[G0W0@ωB97X-D3(BJ)//ωB97X-D3(BJ)] gaseous TiCp(OH)3, name: (cyclopentadienyl)trihydroxotitanium (remark: not checked against measurements): binding energy of occupied level 13, counted from the highest, with levels of like energy grouped = 22.9 eV, binding energy of occupied level 14, counted from the highest, with levels of like energy grouped = 27.4 eV, binding energy of occupied level 15, counted from the highest, with levels of like energy grouped = 29.5 eV
[harmonic transition-state theory on RPBE//rev-vdW-DF2] reaction RuCp2* → Ru(cyclo[CCHCHCHCH])(Cp)* + H* on Al-terminated RuAl(100) precovered with 16.1 H per nm², slab cell with a surface area of 1.61 nm² (remark: the barrier may be too high, as the path starts above the reactants' lowest state; the barrier may be too low, as DFT didn't follow the whole path; may be too fast, as any rise to the separated fragments isn't counted): 200 °C forward rate constant, log10(k/s⁻¹) = 2.6, 300 °C forward rate constant, log10(k/s⁻¹) = 4.4, 400 °C forward rate constant, log10(k/s⁻¹) = 5.6
[r²SCAN] InGaZnO4 (P2/m), Hf on In's site next to a vacancy of Ga, with its cations ordered, on the In site with 6 O neighbours at a mean 2.19 Å, net spin 0 μB at charge +2 and 1 μB at charge +1, in a metastable form at charge +2 and +1 (remark: the same atoms are lower as another defect; the spin is unsure; may be a broken-symmetry spin state; such values missed their lab check): relaxation energy in charge state +2, from the equilibrium geometry of charge state +1 = 0.44 eV, Huang–Rhys factor for lattice relaxation after the charge-state change +1 → +2, evaluated in charge state +2 = 10, effective phonon energy ħΩ in charge state +2, along the +2/+1 configuration coordinate = 28 meV, relaxation energy in charge state +1, from the equilibrium geometry of charge state +2 = 0.46 eV, Huang–Rhys factor for lattice relaxation after the charge-state change +2 → +1, evaluated in charge state +1 = 11, effective phonon energy ħΩ in charge state +1, along the +2/+1 configuration coordinate = 28 meV
[B3LYP-D4/C-PCM] intermediate in the aqueous cleavage of the Si-C bond of Si(OH)2F-CH3 (a cluster model of a low-k organosilicate) by HF with H3O⁺, 3 further explicit waters, etchant at 1 mol/L, its parts already together, associative path; at this point: adduct: Si–C_LG distance (LG: leaving group) = 1.864 Å
[HSE06-D3(BJ)//r2SCAN+rVV10] GaF3(01-12) at its fivefold site, reaction Ga* + 3 F* + 2 Zn(C2H5)2(g) → Ga vacancy + GaF(C2H5)2(g) + 2 ZnF(C2H5)(g) at a top Ga atom (originally bonded to 5 F), 2.01 nm² cell (remark: r2SCAN+rVV10 missed its lab check on which materials etch): overall energy of reaction per atom etched = 3.35 eV
[r2SCAN with semicore states] amorphous In-Ga-Zn oxide (In:Ga:Zn = 5:1:6), O atom (bonded to 4 Zn at 1.94 to 2.00 Å), defect-free, quenched sample 6 (remark: such values missed their lab check; a learned potential made the glass): oxygen-17 quadrupolar coupling C_Q = -1.99 MHz
[r²SCAN] cubic NiGa (Pm-3m): q_Bader(Ni), site coordinated by 8 Ga + 6 Ni = -0.35 e, q_Bader(Ga), site coordinated by 8 Ni + 6 Ga = 0.35 e
[r2SCAN+rVV10] slab of Si(110) whose top-layer atoms are each capped with one H, etch step (*Si)(*SiH)2Si• + PF5(g) → (*Si)(*SiH)2SiF + PF4(g) (the dangling bond taking F from PF5), A_cell = 1.25 nm²: length of the newly formed Si–F bond in the product = 1.62 Å
[rev-vdW-DF2//r2SCAN+rVV10] InN (11-20) surface, otherwise clean, reaction NH3(g) + H* → NH2* + H2(g) (exchange with a surface group; the molecule's H atom bonds to the surface group's H atom, and the rest of the molecule stays on the surface) at a surface In atom, in-plane supercell area 1.40 nm² (remark: not checked against measurements; a higher saddle may lie on the way; a lower path may exist; the barrier may be largely the molecule's release from another site; the saddle covers only a later part of the step; the saddle covers only part of the step): reverse activation energy from the adsorbed products = 0.07 eV
[r2SCAN+rVV10] hydroxylated α-cristobalite SiO2(101) with 4.9 single silanols per nm², reaction O-H* + O-SiCl3* → (O)2SiCl2* + HCl (later ligand exchange; following O-H* + SiCl4 → O-SiCl3* + HCl; the grafted Si is bonded to one O of the surface), in-plane supercell area 1.63 nm²: transition-state interatomic distance of the H–Cl bond made in the reaction = 1.70 Å, transition-state interatomic distance of the Si–O bond made in the reaction = 1.78 Å, TS bond length of the O–H bond that is cleaved = 1.08 Å, TS bond length of the Si–Cl bond that is cleaved = 2.52 Å, lower bound on ν‡ (imaginary mode, absolute value) = 206 1/cm
[PBEsol on rescaled r2SCAN geometries] Al3Hf (I4/mmm), free-standing 0.56 nm diameter [110] nanowire, D022 structure, 8 atoms per repeat, as Al6Hf2, 300 K, current along the wire (remark: not checked against measurements; partly reconstructed from the ideal cut; functionals differ widely on its moments; another spin state competes): ballistic conductance for a Fermi level shift of -0.2 eV = 3.08 G₀, ballistic conductance for a Fermi level shift of -0.1 eV = 3.24 G₀, ballistic conductance for a Fermi level shift of +0.1 eV = 3.68 G₀, ballistic conductance for a Fermi level shift of +0.2 eV = 3.87 G₀
[ωB97X-D3(BJ)] transition state of the gas-phase ligand exchange RhCl3 + Si(CH3)3(N(CH3)2) → Rh(N(CH3)2)Cl2 + SiCl(CH3)3, triplet pathway: d(Rh–Cl) of the breaking bond = 2.35 Å, bond order (Mayer) of the Rh–Cl bond undergoing cleavage = 0.61, d(Si–N) of the breaking bond = 2.37 Å, bond order (Mayer) of the Si–N bond undergoing cleavage = 0.30, bond-forming Rh···N distance = 1.97 Å, Mayer bond order (MBO) of the Rh–N bond being formed = 0.73
[LAK with a full core hole on r2SCAN geometries] amorphous In-Ga-Zn oxide (In:Ga:Zn = 2:1:3), O atom (neighbours Ga at 1.90 Å (which has 4 O), Zn at 2.00 Å (4 O), Zn at 2.08 Å (4 O), In at 2.45 Å (6 O), Zn at 2.50 Å (5 O)), defect-free, quenched sample 4, 1 eV broadening, energy scale calibrated to ZnO's measured peak (remark: such values missed their lab check; a learned potential made the glass): O K-edge absorption onset at a cross section of 0.25 Mb = 532.37 eV, centroid energy of the O K-edge absorption spectrum between 528 and 548 eV = 538.08 eV, O K-edge XANES peak energy (peak 1 of 2) = 534.7 eV, position of the 2nd of 2 oxygen K-edge absorption peaks = 537.2 eV
[harmonic transition-state theory on optB88-vdW//rev-vdW-DF2] transfer of one hydrogen atom from HCOOH* to the surface, leaving HCOO*, on Rh(111) initially covered with 1.3 Cp rings/nm², slab cell with a surface area of 1.57 nm² (remark: the same calculation in rev-vdW-DF2 missed its lab check on clean surfaces' barriers; any barrier to entering the layer is left out): log10 of the reactive sticking probability at 300 °C, assuming no blocking by the layer = 0.0
[HSE06] AlN, complex of gallium substituting for aluminum and germanium substituting for aluminum, charge 0, spin 1/2, about Cs symmetry, nucleus: Al with 4 N at 1.89 to 1.91 Å, 2.93 Å from the atom with the most spin, mean of 2 alike (remark: this charge is never the stable one; the isotropic part lacks core polarization): smallest-magnitude principal component of A(²⁷Al) = -7.03 MHz, principal ²⁷Al hyperfine coupling of second-largest magnitude = -11.9 MHz, principal ²⁷Al hyperfine coupling of largest magnitude = -12.0 MHz
[GGA-PBEsol] SrZrO3 (perovskite, 8 f.u.) with 1 Y-for-Zr and 1 Ta-for-Zr substitutions, lowest-energy arrangement found, stress-free, space group P-1, pseudocubic axes with a ≤ b ≤ c, single domain at 0 K, clamped strain (remark: the same calculation in r2SCAN+rVV10 missed its lab check): minimum principal static relative permittivity = 34.2, intermediate principal static relative permittivity = 45.2, ε_static (largest eigenvalue) = 50.9
[ωB97X-D3(BJ)] gas-phase protolysis Pt(CH3)2CpI + HI → Pt(CH3)CpI2 + CH4: entropy of the singlet transition state for step 2 of 2 relative to the separated reactants at 298 K and 1 bar = -134.0 J/(mol K), zero-point part of the activation enthalpy with respect to the separated reactants in step 2 of the 2-step singlet mechanism = 10.7 kJ mol⁻¹
[ωB97X-D3(BJ)] gas-phase protolysis RuCp2 + CH3SH → Ru(CH3S)Cp + CpH: ΔS of reaction at 1 bar and 298 K = 36.5 J/(mol K), ZPE correction to ΔH_rxn = 0.9 kJ mol⁻¹
[DD-r2SCAN + one-dimensional multiphonon theory with HSE06 coupling] GaN, complex of aluminum substituting for gallium and a gallium monovacancy, overall spin moment 2 μB when the defect charge is -1, 1 μB when it is -2 (remark: from an extrapolated curve; such values missed their lab check badly, and real capture can be far faster): direct MPE electron capture cross section at 300 K (initial charge -1) = 5.4e-22 cm²
[r2SCAN-D4/SMD//B3LYP-D4] the aqueous cleavage of the Ge-Ge bond of Ge(OH)-Ge at a corner of a ten-atom cage cut from germanium and capped with H, as on a (111) face (a cluster model of germanium) by water, 3 further explicit waters, in pure water, associative path (remark: this method missed its lab check; the change with temperature is unreliable; ωB97M-V's barriers for Ge and SiGe are far above those from measured etch rates): common logarithm of the transition-state theory (TST) rate per bond per second in pure water at 80 °C = -7.6, common logarithm of the transition-state theory (TST) rate per bond per second in pure water at 160 °C = -5.5
[r²SCAN] amorphous In-Ga-O with In:Ga = 1:5, 14 O atoms (those within 4 Å of the defect) at an O vacancy holding one H (charge -1; as H on metal; the missing O was bonded to 3 Ga; nearest metals Ga at 1.7 Å, Ga at 1.8 Å, Ga at 2.2 Å, In at 3.2 Å and Ga at 3.4 Å) (remark: not checked against measurements; a learned potential made the glass; metals trap two of the electrons, and in HSE06 such forms are almost never as stable as charge +1; without the cell's charged background, about 0.2 eV higher per unit of positive charge): mean O 1s binding energy shift in the initial-state approximation, relative to the same atoms without the defect = 0.02 eV
[LAK ΔSCF on r2SCAN geometries] amorphous In-Zn oxide (In:Zn = 2:1), In atom (neighbours O at 2.07, 2.13, 2.17, 2.29 and 2.31 Å; H at 1.87 Å; nearest metal Zn at 3.22 Å; 1.87 Å from the defect) at an O vacancy holding two H (charge 0; as two H on metals; the missing O was bonded to 4 In; nearest metals In at 1.9 Å, In at 2.1 Å, In at 2.4 Å, In at 2.6 Å and In at 3.4 Å) (remark: not checked against measurements; a learned potential made the glass): In 3d BE shift vs. mean In BE of the defect-free film = -0.46 eV
[PBEsol at r2SCAN's lattice] zinc-blende SiGe (F-43m), vacancy of Ge next to interstitial O, an ordered alloy, charge 0, C2v symmetry: ⟨d(O–Si)⟩ (defect O, 2 neighbors, 64-site cell, 1 k-point) = 1.698 Å
[HSE06] substitutional N on an O site with added F near the amorphous Al2O3/amorphous InGaZnO4 interface, within non-crystalline InGaZnO4, 6.5 Å from interface no. 1 (remark: one site in one model; its depth differs with its charge): spin-only total magnetic moment of the supercell, charge state +5 = 1 μB, peak single-atom spin from Hirshfeld population analysis, on N, in the +5 charge state = 0.43 μB